bare Si(100), with buckled dimers (p(2×2)), one impact of a neutral 25 eV H atom, incident along the normal, on a line that passes 1.79 Å from Si at the top and 0.84 Å from Si 1.4 Å below the top, slab at 0 K, depths below the host's highest atom, negative above it / r²SCAN molecular dynamics (remark: the pseudopotentials make the closest collision's repulsion too low; one trajectory, not a mean) / E_kin of the slab at 0.1 fs 0.00 eV / E_kin of the slab at 1 fs 0.00 eV / E_kin of the slab at 1.9 fs 0.00 eV / E_kin of the slab at 2.8 fs 0.00 eV / E_kin of the slab at 3.7 fs 0.00 eV / E_kin of the slab at 4.6 fs 0.01 eV
bare (0001) surface of α-quartz SiO2, closed by siloxane bridges, one impact of a neutral 50 eV Ar atom, projectile launched perpendicular to the surface, aimed to miss top-layer oxygen by 1.66 Å and oxygen 0.2 Å deep by 1.59 Å, 0 K substrate, depths taken from the highest host atom, negative above it / r²SCAN molecular dynamics (remark: the total energy wasn't well conserved; one trajectory, not a mean) / E_kin of the slab at 28.4 fs 8.55 eV / E_kin of the slab at 33.5 fs 6.62 eV / E_kin of the slab at 44.2 fs 8.82 eV / E_kin of the slab at 51.6 fs 19.07 eV / E_kin of the slab at 177.1 fs 12.37 eV / E_kin of the slab at 382.2 fs 7.65 eV
hydroxylated monoclinic HfO2(-111), with 2.3 terminal OH, 2.3 bridging OH and 2.3 H2O per nm², one impact of a neutral 50 eV Ar atom, incident along the normal, aimed at a point 0.1 Å from the highest Hf atom, on a line that passes 1.78 Å from O 1.0 Å below the top and 0.10 Å from Hf 2.1 Å below the top, slab at 0 K, depths below the host's highest atom, negative above it / r²SCAN molecular dynamics (remark: the pseudopotentials make the closest collision's repulsion too high; the total energy wasn't well conserved; one trajectory, not a mean) / E_kin of the slab at 0.8 fs 0.00 eV / E_kin of the slab at 5 fs 0.00 eV / E_kin of the slab at 9.2 fs 0.00 eV / E_kin of the slab at 13.4 fs 0.04 eV / E_kin of the slab at 17.6 fs 0.42 eV / E_kin of the slab at 23.1 fs 8.81 eV
rearranged form of amorphous Si3N4 with NH2 and NH, one impact of a neutral 25 eV H atom, incident along the normal, on a line that passes 1.12 Å from N 4.2 Å below the top and 0.41 Å from Si 5.2 Å below the top, slab at 0 K, depths below the host's highest atom, negative above it / r²SCAN molecular dynamics (remark: one trajectory, not a mean; a learned potential made the glass) / E_kin of the slab at 5.6 fs 0.00 eV / E_kin of the slab at 6.5 fs 0.01 eV / E_kin of the slab at 8.5 fs 0.51 eV / E_kin of the slab at 13.1 fs 1.68 eV / E_kin of the slab at 20 fs 0.83 eV / E_kin of the slab at 26.2 fs 0.95 eV
adsorbate-free Si0.5Ge0.5(100) with p(2×2) dimer buckling, one impact of a neutral 15 eV Ar atom, incidence angle 0° from the normal, aiming point displaced 0.1 Å from the centre of the widest gap between the outermost atoms, closest approach of the incident line 0.51 Å to Ge 2.9 Å down and 1.52 Å to Ge 4.3 Å down from the top, substrate temperature 0 K, depths taken below the uppermost host atom, with negative values above it / r²SCAN molecular dynamics (remark: one trajectory, not a mean) / E_kin of the slab at 227.3 fs 3.57 eV / E_kin of the slab at 311.3 fs 5.40 eV
unsupported monolayer graphene, one impact of a neutral 15 eV Ar atom, normal incidence, impact parameters 1.10 and 1.11 Å to two top-layer C atoms, slab at 0 K, depth measured from the topmost host atom, positive inward / r²SCAN molecular dynamics (remark: one trajectory, not a mean) / E_kin of the slab at 1.3 fs 0.00 eV / E_kin of the slab at 9 fs 0.00 eV / E_kin of the slab at 16.9 fs 0.15 eV / E_kin of the slab at 27.2 fs 3.00 eV / E_kin of the slab at 29.7 fs 4.29 eV / E_kin of the slab at 63.5 fs 6.89 eV